Task: estimate the HISS result for Ga8PAs7 in Fmm2.
Answer: computed maximum bandgap in the neighbourhood of the Fermi energy 1.933 eV and computed HOMO-LUMO energy gap ΔE_HL 1.933 eV

Task: estimate the r2SCAN+rVV10 result for lead hafnium titanium oxide (Pb4Hf3TiO12) in #6.
Answer: computed maximum bandgap in the neighbourhood of the Fermi energy 3.291 eV and computed HOMO-LUMO energy gap ΔE_HL 3.291 eV

Q: What does HSE06 give for C substituting for O (C_O) in scheelite-type LuVO4 (1 out of 16)?
A: The computed maximum bandgap in the neighbourhood of the Fermi energy is 2.032 eV, the computed HOMO-LUMO energy gap ΔE_HL is 2.032 eV and the total spin magnetic moment of the cell is 2 μ_B.
Experiment gives undoped LuVO4 (I41/amd) a band gap of 3.8 eV (single crystal).

Task: estimate the r2SCAN result for Te substituting for Ge (TeGe) in scheelite-type ZrGeO4 (1 out of 4).
Answer: computed maximum bandgap in the neighbourhood of the Fermi energy 2.870 eV and computed HOMO-LUMO energy gap ΔE_HL 2.870 eV

Task: estimate the HSE06 result for the neutral Al vacancy (VAl) (site 1 of 2) in Ga3Al2BAs6 in #5 (72 atoms/cell).
Answer: computed maximum bandgap in the neighbourhood of the Fermi energy 1.196 eV and computed HOMO-LUMO energy gap ΔE_HL 0.000 eV

Q: What does HSE06 give for cadmium mercury telluride (CdHgTe2) in #6?
A: The computed maximum bandgap in the neighbourhood of the Fermi energy is 0.587 eV and the computed HOMO-LUMO energy gap ΔE_HL is 0.587 eV.

Q: What does TPSSh give for P2S7 in #2?
A: The computed maximum bandgap in the neighbourhood of the Fermi energy is 2.778 eV and the computed HOMO-LUMO energy gap ΔE_HL is 2.778 eV.

Task: estimate the HSE06+D3(BJ) result for Hf substituting for Ti (HfTi) in TiBrI2 in #38 (1 out of 8) (remark: doubtful).
Answer: computed maximum bandgap in the neighbourhood of the Fermi energy 1.049 eV

Task: estimate the DD-RSH-CAM result for In substituting for Zn (InZn) in hexagonal ZnTiO3 (1 out of 8).
Answer: computed maximum bandgap in the neighbourhood of the Fermi energy 3.676 eV, computed HOMO-LUMO energy gap ΔE_HL 2.216 eV, total spin magnetic moment of the cell 1 μ_B and largest atomic spin magnetic moment 0.704 μ_B
Measurements on undoped ZnTiO3 (R-3) find a band gap of 3.1 eV.

Q: What does DD-r2SCANH give for Fe substituting for Mg (FeMg) in LiNbO3-type MgTiO3 in #161 (1 out of 8) (remark: doubtful)?
A: The computed maximum bandgap in the neighbourhood of the Fermi energy is 2.657 eV.
As measured, undoped MgTiO3 (R-3) has a band gap of 3.7 eV (298 K).

Q: What does DSH give for Se substituting for O (site 1 of 2) in Al2O3 in Pbcn (1 in 24)?
A: The computed maximum bandgap in the neighbourhood of the Fermi energy is 6.622 eV and the computed HOMO-LUMO energy gap ΔE_HL is 6.622 eV.
As measured, undoped Al2O3 (phase not stated) has a band gap of 8.8 eV.

Q: What does r2SCAN give for Se substituting for O (SeO) in potassium sodium zinc oxide (KNaZnO2) in #15 (with 12.5% selenium)?
A: The computed maximum bandgap in the neighbourhood of the Fermi energy is 2.096 eV and the computed HOMO-LUMO energy gap ΔE_HL is 2.096 eV.

Q: What does HSE06 give for Sb substituting for Se (SbSe) (next to 1 Cd, 1 Mg and 2 Zn) in magnesium cadmium zinc selenide (MgCdZn2Se4) in #8 (1 out of 16)?
A: The computed maximum bandgap in the neighbourhood of the Fermi energy is 0.972 eV, the computed HOMO-LUMO energy gap ΔE_HL is 0.830 eV, the total spin magnetic moment of the cell is 1 μ_B and the largest atomic spin magnetic moment is 0.290 μ_B.

Q: What does HSE06 give for Ag substituting for Ge (AgGe) in GeSb4S7 in #164 (1 out of 4)?
A: The computed maximum bandgap in the neighbourhood of the Fermi energy is 0.724 eV and the computed HOMO-LUMO energy gap ΔE_HL is 0.000 eV.

Q: What does r2SCAN give for P substituting for Se (PSe) in AgIn5S4Se4 in #111 (1 out of 8)?
A: The computed maximum bandgap in the neighbourhood of the Fermi energy is 0.303 eV and the computed HOMO-LUMO energy gap ΔE_HL is 0.000 eV.

Q: What does DD-PBE0 give for Cd substituting for Nb in rhombohedral KNbO3 in R3m (1 in 7)?
A: The computed maximum bandgap in the neighbourhood of the Fermi energy is 3.234 eV, the computed HOMO-LUMO energy gap ΔE_HL is 1.099 eV, the total spin magnetic moment of the cell is 3 μ_B and the largest atomic spin magnetic moment is 0.616 μ_B.

Q: What does HSE06 give for the neutral Zn vacancy (VZn) (site 4 of 5) in CdZn7Se2Te6 in #25 (32 atoms/cell)?
A: The computed maximum bandgap in the neighbourhood of the Fermi energy is 1.922 eV and the computed HOMO-LUMO energy gap ΔE_HL is 0.000 eV.

Task: estimate the r2SCANh result for calcium chromium fluoride (CaCrF6) in #148 (remark: doubtful).
Answer: computed maximum bandgap in the neighbourhood of the Fermi energy 2.236 eV

Q: What does PBE0 give for Sb substituting for Te (SbTe) in Zn4Se3Te in #25 (1 out of 4)?
A: The computed maximum bandgap in the neighbourhood of the Fermi energy is 1.377 eV and the computed HOMO-LUMO energy gap ΔE_HL is 0.000 eV.

Q: What does PBEsol+SOC give for a neutral Ta vacancy in ZnTa2N4 in Fd-3m (28-atom cell)?
A: The computed maximum bandgap in the neighbourhood of the Fermi energy is 0.606 eV and the computed HOMO-LUMO energy gap ΔE_HL is 0.000 eV.

Task: estimate the HISS result for neutral Al on the P site (AlP) (site 2 of 3) in InAlB2P4 in #25 (32 atoms/cell).
Answer: computed maximum bandgap in the neighbourhood of the Fermi energy 1.113 eV and computed HOMO-LUMO energy gap ΔE_HL 1.113 eV

Task: estimate the HSE12 result for Cd8S7Se in Pmm2.
Answer: computed maximum bandgap in the neighbourhood of the Fermi energy 2.246 eV and computed HOMO-LUMO energy gap ΔE_HL 2.246 eV

Q: What does r2SCAN+D3(BJ)-ATM give for Sb substituting for As (SbAs) (4-fold site) in AlB4P3As2 in #160 (1 out of 14)?
A: The computed maximum bandgap in the neighbourhood of the Fermi energy is 0.479 eV and the computed HOMO-LUMO energy gap ΔE_HL is 0.479 eV.

Q: What does LDA give for Te substituting for As (site 1 of 6) in GaAlAs2 in P1 (1 in 12)?
A: The computed maximum bandgap in the neighbourhood of the Fermi energy is 0.595 eV and the computed HOMO-LUMO energy gap ΔE_HL is 0.000 eV.